DFT results

Crystal  Symmetry  Method  Remark  net magnetic moment μ [μB/atom]
Cu₂Y  Imma  r²SCAN  -  0.00
Lu₂O₃  P4₂/nmc  r2SCAN+rVV10  -  0.00
Mo3Ag2Si5  P4mm  r²SCAN  -  0.00
GaLuO  P4/nmm  r²SCAN  -  0.00
Mn₂BeF₆  C2/c  r2SCAN+U  -  0.00
NiGaTe  R-3m  r2SCAN+rVV10  -  0.00
GeTeSe  Pmmn  r2SCAN+rVV10  -  0.00
Tc₄Cu₃CaO₁₂  Im-3  r2SCAN+U  the magnetic order is undecided  0.00
NiHfAs₂  P-3m1  r2SCAN+rVV10  -  0.00
Al₂B  Cmcm  r²SCAN  -  0.00
Ga₂Ni₂O₅  P2₁/m  r2SCAN+U  -  0.00
ZrFeSn2  P-4m2  r²SCAN  the magnetic order is undecided  0.67
Tc₂TiMn₃O₉  Cc  r2SCAN+U  -  0.00
TiCu₂O₄  Imma  r2SCAN+U  -  0.29
In₃YN₄  P-3m1  r²SCAN  the magnetic order is undecided  0.01
RuTiS₃  P-1  r2SCAN+rVV10  -  0.00
BiAgCa  Pnma  r2SCAN+rVV10  -  0.00
AlBeMn₄B₄  Pmmm  r²SCAN  -  0.00
Au₂Co₂Se₅  C2/m  r2SCAN+rVV10  -  0.03
ZrO₇N₂  Pc  r2SCAN+rVV10  -  0.00
TaO₅N  Cmcm  r2SCAN+rVV10  -  0.00
NbSbS₃  Pnma  optB86b-vdW  -  0.00
FeBi₂O₅  P1  r2SCAN+U+rVV10  the magnetic order is undecided  0.04
GdCu2InCr8S16  R3m  r²SCAN  -  0.00